Simulation summary

amorphous Al$_2$O$_3$ surface bearing 7.2 OH groups per nm², reaction GeCl4 → GeCl3* + Cl*, 1.11 nm² slab cell, gas phase at 10 Pa
functional: transition-state theory on ωB97M-V//r²SCAN+rVV10
remark: r2SCAN+rVV10 missed its lab check on sticking probabilities; a lower path may exist; includes a surface proton's move; one patch of a glass that a learned potential made; the saddle may be that of another motion; the slab has a lower form; with estimated vibrations
log k (base 10, k in s⁻¹) for the surface reaction from the adsorbed state at 250 °C: 4.0

NH$_2$/NH-terminated amorphous Si$_3$N$_4$ (4.3 NH$_2$/nm², 4.3 NH/nm²), reaction [C2H3O2]* + HfCp(OMe)3 → OMe* + [C2H3O2]Hf(C5H5)(OMe)2 (HfCp(OMe)3 = (cyclopentadienyl)trimethoxohafnium) at a full inhibitor layer of acetic acid (bound by AcOH + NH2* → C2H3O2* + NH3; 4.3 per nm²), less one molecule per cell,, 1.16 nm² slab cell, gas phase at 10 Pa
functional: transition-state theory on rev-vdW-DF2//r²SCAN+rVV10
remark: not checked against measurements; its edge-sharing tetrahedra may be unusually reactive; one patch of a glass that a learned potential made; the slab has a lower form; with estimated vibrations
log k (base 10, k in s⁻¹) for the surface reaction from the adsorbed state at 250 °C: -8.0

amorphous SiO$_2$ surface bearing 4.1 OH groups per nm², reaction [C2H3O2]* + Ru(EtCp)(NC4H4) → EtCp* + [C2H3O2]Ru(NC4H4) (Ru(EtCp)(NC4H4) = (ethylcyclopentadienyl)(pyrrolyl)ruthenium) at a full inhibitor layer of acetic acid (bound by AcOH + OH* → C2H3O2* + H2O; 3.4 per nm²), less one molecule per cell,, 1.45 nm² slab cell, gas phase at 10 Pa
functional: transition-state theory on optB88-vdW//r²SCAN+rVV10
remark: not checked against measurements; from a constrained structure, not a true saddle; one patch of a glass that a learned potential made; the slab has a lower form; with estimated vibrations
log k (base 10, k in s⁻¹) for the surface reaction from the adsorbed state at 250 °C: -19.8

bare W(110), reaction [C2H3O2]* + Hf(NEtMe)4 → NEtMe* + [C2H3O2]Hf(NEtMe)3* (Hf(NEtMe)4 = tetrakis(ethylmethylamido)hafnium) at a full inhibitor layer of acetic acid (bound by AcOH → C2H3O2* + ½ H2; 7.4 per nm²), less one molecule per cell,, 1.48 nm² cell, gas at 10 Pa
functional: transition-state theory on rev-vdW-DF2//r²SCAN+rVV10
remark: not checked against measurements; from a constrained structure, not a true saddle; with estimated vibrations
log k (base 10, k in s⁻¹) for the surface reaction from the adsorbed state at 250 °C: -33.2

bare (0001) face of ruthenium, reaction Ru(tmm)(CO)3 → Ru(tmm)(CO)2* + CO* (Ru(tmm)(CO)3 = tricarbonyl(trimethylenemethane)ruthenium) at a full inhibitor layer of butanal (bound by butanal → C4H7O* + ½ H2; 3.8 per nm²), 1.57 nm² slab cell, gas phase at 10 Pa
functional: transition-state theory on rev-vdW-DF2//r²SCAN+rVV10
remark: not checked against measurements; from a constrained structure, not a true saddle; the inhibitors move aside, over an unknown barrier; the top may be a constrained point on the way into the layer; with estimated vibrations
log k (base 10, k in s⁻¹) for the surface reaction from the adsorbed state at 250 °C: -7.0

Si0.5Ge0.5(100), with OH on each dimer's Si and H on its Ge, on alternate sides of the row, reaction Ge-H* + SiMe3(NMe2) → Ge-SiMe3* + HNMe2 (SiMe3(NMe2) = (dimethylamino)trimethylsilane), 1.22 nm² slab cell, gas phase at 10 Pa
functional: transition-state theory on ωB97M-V//r²SCAN+rVV10
remark: r2SCAN+rVV10 missed its lab check on sticking probabilities; one random arrangement of the alloy; with estimated vibrations
log k (base 10, k in s⁻¹) for the surface reaction from the adsorbed state at 250 °C: -0.5

hydroxylated monoclinic ZrO2(-111), with 4.5 bridging OH per nm², reaction O-[C4H12NSi]* + Zr(NMe2)4 → O-Zr(NMe2)3* + [C4H12NSi]NMe2* (Zr(NMe2)4 = tetrakis(dimethylamido)zirconium) at a full inhibitor layer of bis(dimethylamino)dimethylsilane (bound by SiMe2(NMe2)2 + H* → SiC4H12N* + C2H7N; 2.3 per nm²), less one molecule per cell,, 1.33 nm² cell, gas at 10 Pa
functional: transition-state theory on rev-vdW-DF2//r²SCAN+rVV10
remark: not checked against measurements; an unconfirmed saddle; with estimated vibrations
log k (base 10, k in s⁻¹) for the surface reaction from the adsorbed state at 250 °C: -23.5

amorphous MoO3 with 4.1 OH per nm² (a model of molybdenum's native oxide), reaction Ru(C6H6)(chd) → Ru(C6H6)* + chd (Ru(C6H6)(chd) = (benzene)(1,3-cyclohexadiene)ruthenium), 1.46 nm² cell, gas at 10 Pa
functional: transition-state theory on optB88-vdW//r²SCAN+rVV10
remark: r2SCAN+rVV10 missed its lab check on sticking probabilities; a lower path may exist; an upper limit; from a constrained structure, not a true saddle; one patch of a glass that a learned potential made; with estimated vibrations
log k (base 10, k in s⁻¹) for the surface reaction from the adsorbed state at 250 °C: -2.9

(2×1)-O/Mo(110) with 1/2 ML of O at 3-fold sites, reaction aniline → C6H6N* + H* (by C-H scission, on the surface's metal atoms), 1.12 nm² slab cell, gas phase at 10 Pa
functional: transition-state theory on rev-vdW-DF2//r²SCAN+rVV10
remark: this method missed its lab check on sticking probabilities; with estimated vibrations
log k (base 10, k in s⁻¹) for the surface reaction from the adsorbed state at 250 °C: 2.7

amorphous Ta$_2$O$_5$ surface bearing 4.7 OH groups per nm², reaction O-H* + MoO2Cl2 → O-MoO2Cl* + HCl at a full inhibitor layer of ethanol (bound by EtOH + OH* → C2H5O* + H2O; 4.7 per nm²), less one molecule per cell,, 1.27 nm² slab cell, gas phase at 10 Pa
functional: transition-state theory on optB88-vdW//r²SCAN+rVV10
remark: not checked against measurements; from a constrained structure, not a true saddle; one patch of a glass that a learned potential made; the products lie above the transition state; the slab has a lower form; with estimated vibrations
log k (base 10, k in s⁻¹) for the surface reaction from the adsorbed state at 400 °C: 9.9

amorphous TiO$_2$ surface bearing 4.1 OH groups per nm², reaction MoO2Cl2 → MoO2Cl* + Cl*, 1.46 nm² slab cell, gas phase at 10 Pa
functional: transition-state theory on optB88-vdW//r²SCAN+rVV10
remark: r2SCAN+rVV10 missed its lab check on sticking probabilities; one patch of a glass that a learned potential made; with estimated vibrations
log k (base 10, k in s⁻¹) for the surface reaction from the adsorbed state at 250 °C: 10.0

Cu2O(100) with 5.6 bridging OH per nm² (a model of copper's native oxide), reaction [C6H6N]* + MoCl5 → Cl* + [C6H6N]MoCl4 at a full inhibitor layer of aniline (bound by aniline + OH* → C6H6N* + H2O; 4.2 per nm²), less one molecule per cell,, 1.43 nm² cell, gas at 10 Pa
functional: transition-state theory on optB88-vdW//r²SCAN+rVV10
remark: not checked against measurements; a structure isn't fully relaxed; from a constrained structure, not a true saddle; the adsorbed precursor is ionized, so this holds only at about one per cell; with estimated vibrations
log k (base 10, k in s⁻¹) for the surface reaction from the adsorbed state at 400 °C: 0.1

amorphous HfO2 with 6.7 OH per nm², reaction [C2H5S]* + HfCp(NMe2)3 → NMe2* + [C2H5S]Hf(C5H5)(NMe2)2 (HfCp(NMe2)3 = (cyclopentadienyl)tris(dimethylamido)hafnium) at a full inhibitor layer of ethanethiol (bound by EtSH + OH* → C2H5S* + H2O; 3.3 per nm²), 1.19 nm² cell, gas at 10 Pa
functional: transition-state theory on optB88-vdW//r²SCAN+rVV10
remark: not checked against measurements; an unconfirmed saddle; one patch of a glass that a learned potential made; with estimated vibrations
log k (base 10, k in s⁻¹) for the surface reaction from the adsorbed state at 250 °C: -2.6

bare (0001) face of cobalt, reaction [C6H17N2Si]* + HfCl4 → Cl* + [C6H17N2Si]HfCl3* at a full inhibitor layer of bis(dimethylamino)dimethylsilane (bound by SiMe2(NMe2)2 → SiC6H17N2* + ½ H2; 0.7 per nm²), 1.47 nm² slab cell, gas phase at 10 Pa
functional: transition-state theory on rev-vdW-DF2//r²SCAN+rVV10
remark: not checked against measurements; from a constrained structure, not a true saddle; with estimated vibrations
log k (base 10, k in s⁻¹) for the surface reaction from the adsorbed state at 250 °C: -2.2

bare (100) face of TiN, reaction MoO2Cl2 → MoO2Cl* + Cl* at a full inhibitor layer of butylphosphonic acid (bound by BuPO3H2 → PC4H10O3* + ½ H2; 5.6 per nm²), less one molecule per cell,, 1.78 nm² slab cell, gas phase at 10 Pa
functional: transition-state theory on optB88-vdW//r²SCAN+rVV10
remark: not checked against measurements; the adsorbed precursor is ionized, so this holds only at about one per cell; with estimated vibrations
log k (base 10, k in s⁻¹) for the surface reaction from the adsorbed state at 400 °C: 2.4

Si(110), with one H on each top Si atom, reaction Si-H* + SiH3Cl → Si-SiH3* + HCl, 1.25 nm² cell, gas at 10 Pa
functional: transition-state theory on rev-vdW-DF2//r²SCAN+rVV10
remark: this method missed its lab check on sticking probabilities; with estimated vibrations
log k (base 10, k in s⁻¹) for the surface reaction from the adsorbed state at 250 °C: -8.9